r²SCAN+rVV10 gives BN (space group P-6m2) (remark: doubtful: it includes the strain energy of another functional's geometry) an enthalpy of formation of -1.45 eV atom⁻¹. In experiments on BN (hexagonal, P63/mmc), the formation enthalpy is -60.7 kcal/mol (298 K, combustion calorimetry).
PBEsol predicts that TaV4WC6 (space group P-6) (+1.6% biaxial strain in (0001), no Poisson relaxation) has a calculated band gap Eg of 0.00 eV.
PBE predicts that HfTa3N4 (space group P4/mmm) (keeping the HfZr3N4 lattice) has a mean nearest-neighbour distance of 2.259 Å and an avg. NN distance at the Ta site (6 neighbors) of 2.290 Å.
LDA predicts that SnGeSi2O8 (space group C2) (-2.4% biaxial strain in the (100) plane) has a conduction-band effective mass of 0.51 mₑ.
PBE predicts that cubic PbHfO3 (space group Pm-3m) (initial space group: Pm-3m) has a unit-cell parameter a of 4.153 Å, a ρ of 10.06 g cm⁻³, a mean nearest-neighbour distance of 2.248 Å and a shortest Pb–X distance (X any atom) of 2.936 Å.
PBE gives rock salt GaTe a mean density of states in a window of roughly ±0.2 eV centred on EF of 0.416 states/eV per atom.
r²SCAN+rVV10 gives Sc2InGaO6 (space group R3) (remark: doubtful) a directionally averaged hole effective mass (harmonic mean) of 2.219 mₑ.
PBEsol predicts that Pb2ZrSnO6 (space group P4mm) has an atomic volume of 14.0 Å³/atom.
PBE predicts that Fe2CoNi (space group P4/mmm) (+1% biaxial strain in the (001) plane) has a mean density of states in a window of roughly ±0.2 eV centred on EF of 1.188 states/eV per atom, a spin polarization near EF of -73.18 %, a highest spin magnetic moment among all atomic sites of 2.814 Bohr magnetons, a ΔE vs. the undeformed cell of 0.846 meV per atom and a mean in-plane stress (negative in compression) of 1.042 GPa.
PBEsol gives ZnSiO3 (space group R32) (-1% biaxial strain in the (0001) plane) a calculated min. direct gap of 3.599 eV.
RPBE predicts that NiAg (space group R-3m) has a magnetic moment of 0.13 μB/atom.
r²SCAN+rVV10 predicts that BiRhO2S (space group P4mm) has a mean density of states in a window of roughly ±0.2 eV centred on EF of 0.354 states/eV per atom.
PBEsol predicts that ordered NaAuTe0.5Se0.5 (space group P4mm) (P = 1 GPa) has a (V − V0)/V0 of -2.465 %.
rSCAN predicts that InLiO (space group P4/mmm) has an atomic volume of 13.3 Å³/atom.
PBE+D3(BJ) gives ordered Hf0.75Zr0.25Se2 (space group P2/m) (+0.75% equibiaxial strain in (100)) a longest Se bond length in the first coordination shell of 2.690 Å and a lattice strain Δd/d0 of the (100) planes of -0.298 %.
GFN1-xTB (tight binding) gives TaMo3S6Se2 (space group Pm) (-1% equibiaxial strain in (001)) a mean density of states in a window of roughly ±0.4 eV centred on EF of 0.272 states/eV per atom, a ΔE vs. the undeformed cell of 2.073 meV per atom and a mean in-plane stress (negative in compression) of -1.848 GPa.